CuCrHfS4 (space group Cm), at 600 K by r2SCAN => 50% quantile of the κL-weighted phonon frequency distribution 35 1/cm, 90% quantile of the κL-weighted phonon frequency distribution 120 1/cm
BaRhIrO6 (space group P312, No. 149), at a temperature of 300 K by r2SCAN => 50% quantile of the κL-weighted phonon frequency distribution 57 1/cm, 90% quantile of the κL-weighted phonon frequency distribution 231 1/cm
BaMn(PO4)2 (space group P-3, No. 147), at a temperature of 300 K by r²SCAN+U => 50% quantile of the κL-weighted phonon frequency distribution 74 1/cm, 90% quantile of the κL-weighted phonon frequency distribution 368 1/cm
NiSnF6 (space group R-3), at 300 K by r²SCAN+U => 50% quantile of the κL-weighted phonon frequency distribution 63 1/cm, 90% quantile of the κL-weighted phonon frequency distribution 134 1/cm
Y6PdBr10 (space group P-1), at 300 K by r²SCAN+rVV10 => 50% quantile of the κL-weighted phonon frequency distribution 23 1/cm, 90% quantile of the κL-weighted phonon frequency distribution 99 1/cm
ScSbSe3 (space group P21/m, No. 11), at a temperature of 600 K by r²SCAN+rVV10 => 50% quantile of the κL-weighted phonon frequency distribution 32 1/cm, 90% quantile of the κL-weighted phonon frequency distribution 90 1/cm
CuAu-I ordered In0.5Ga0.5As (space group P-4m2, No. 115), at a temperature of 300 K by r²SCAN+rVV10 => 50% quantile of the κL-weighted phonon frequency distribution 45 1/cm, 90% quantile of the κL-weighted phonon frequency distribution 102 1/cm
Sr2Cu2TeO6Br2 (space group P21/c), at 600 K by r2SCAN => 50% quantile of the κL-weighted phonon frequency distribution 45 1/cm, 90% quantile of the κL-weighted phonon frequency distribution 270 1/cm
La2Zr2O5Se2 (space group I4/mmm), at 300 K by r2SCAN => 50% quantile of the κL-weighted phonon frequency distribution 61 1/cm, 90% quantile of the κL-weighted phonon frequency distribution 238 1/cm
Ni2WSe4 (space group I-42m), at 300 K by r²SCAN+rVV10 => 50% quantile of the κL-weighted phonon frequency distribution 40 1/cm, 90% quantile of the κL-weighted phonon frequency distribution 94 1/cm
MgO (magnesium oxide) (space group P63mc, No. 186), at a temperature of 300 K by r2SCAN => 50% quantile of the κL-weighted phonon frequency distribution 182 1/cm, 90% quantile of the κL-weighted phonon frequency distribution 353 1/cm
Ti2GaC MAX phase (space group P63/mmc, No. 194), at a temperature of 600 K by r2SCAN => 50% quantile of the κL-weighted phonon frequency distribution 81 1/cm, 90% quantile of the κL-weighted phonon frequency distribution 247 1/cm